Computed values

Compound & Space group & Functional & Remark & CBM effective mass [m0] \\
\hline
KCl2F & P4/mmm & DFT (PBEsol) & - & 0.50 \\
tetragonal beryllium gold bromide BeAu2Br4 & I-42m & PBEsol+D3(BJ) & - & 0.22 \\
monoclinic Ag2BaSiSTe3 & Cm & r²SCAN+rVV10 & - & 0.46 \\
monoclinic magnesium beryllium oxide Mg3BeO4 & Cm & DFT (PBEsol) & - & 0.37 \\
PbCd3SeTe3 & Pmm2 & r²SCAN+rVV10 & - & 0.27 \\
tetragonal strontium lead tin telluride SrPb2SnTe4 & P4/mmm & r²SCAN+rVV10 & - & 0.15 \\
tetragonal GaCdZnNaO4 & I-4 & vdW-DF3-opt2 & - & 0.20 \\
trigonal TiSi3C4 & P3m1 & r2SCAN meta-GGA & - & 0.92 \\
rhombohedral AsSeCl & R3m & rev-vdW-DF2 & - & 0.27 \\
Ba2Ca2Ag4AsP3 & Cm & GAM & doubtful: the gap is so narrow that the bands may be inverted & 0.65 \\
rhombohedral InSbGeTe4 & R3m & TASK & - & 0.20 \\
trigonal strontium chromium fluoride SrCrF6 & P312 & PBEsol+U & - & 4.84 \\